Computed values

DFT-r2SCAN predicts that the neutral V_{Li} defect (site 1 of 3) in Li3LaAt6 (C2) (30-atom cell) has a mean outward displacement of first-shell atoms from the defect site of 0.079 angstrom and a largest atomic shift in the host crystal of 0.100 angstrom.

DFT-PBEsol gives the neutral V_{F} defect in NbGaF6 (P312) (24-atom cell) a mean outward displacement of first-shell atoms from the defect site of 0.300 angstrom and a largest atomic shift in the host crystal of 1.022 angstrom.

DFT-r2SCAN gives the neutral V_{Ga} defect (next to 3 N) in Ga3N2P (P3m1) (24-atom cell) a mean outward displacement of first-shell atoms from the defect site of 0.186 angstrom and a largest atomic shift in the host crystal of 0.279 angstrom.

DFT-r2SCAN predicts that a neutral Rh-on-Ni antisite in Mg4Rh3Ni (R-3m) (32-atom cell) has a mean outward displacement of first-shell atoms from the defect site of 0.000 angstrom and a largest atomic shift in the host crystal of 0.028 angstrom.

DFT-r2SCAN gives the neutral Sc_{Sn} defect in MgSc2Sn (P4/mmm) (32-atom cell) a mean outward displacement of first-shell atoms from the defect site of -0.004 angstrom and a largest atomic shift in the host crystal of 0.056 angstrom.

DFT-r2SCAN gives the neutral V_{Ge} defect (site 1 of 2) in RbKZnGe (Amm2) (32-atom cell) a mean outward displacement of first-shell atoms from the defect site of -0.158 angstrom and a largest atomic shift in the host crystal of 0.304 angstrom.

DFT-r2SCAN predicts that a neutral V vacancy (site 1 of 2) in V2W3N5 (Cm) (30-atom cell) has a mean outward displacement of first-shell atoms from the defect site of 0.076 angstrom and a largest atomic shift in the host crystal of 0.098 angstrom.

DFT-PBEsol gives the neutral V_{N} defect in Mn2FeC6N6 (P-31m) (30-atom cell) a mean outward displacement of first-shell atoms from the defect site of -0.167 angstrom and a largest atomic shift in the host crystal of 1.106 angstrom.

DFT-r2SCAN predicts that the neutral V_{Pt} defect (site 5 of 5) in Y3Pt12Ga (P4/mmm) (32-atom cell) has a mean outward displacement of first-shell atoms from the defect site of -0.065 angstrom and a largest atomic shift in the host crystal of 0.186 angstrom.

DFT-r2SCAN gives the neutral V_{F} defect (site 5 of 6) in CsAg3F6 (P1) (30-atom cell) a mean outward displacement of first-shell atoms from the defect site of 0.038 angstrom and a largest atomic shift in the host crystal of 0.695 angstrom.

DFT-r2SCAN predicts that the neutral V_{P} defect (4-fold site) in Sr2ScPd7P3 (I-4m2) (26-atom cell) has a mean outward displacement of first-shell atoms from the defect site of 0.002 angstrom and a largest atomic shift in the host crystal of 0.046 angstrom.

DFT-r2SCAN gives a neutral K vacancy (5-fold site) in K4ThO4 (C2/m) (27-atom cell) a mean outward displacement of first-shell atoms from the defect site of 0.131 angstrom and a largest atomic shift in the host crystal of 0.189 angstrom.